Computed values

an isolated pair of neutral Co and Ru atoms, lowest electronic state found, head-on collision, by centre-of-mass energy / scalar-relativistic Hartree-Fock (remark: not checked against measurements) / turning-point distance for a collision energy of 3000 eV: 0.4255 Å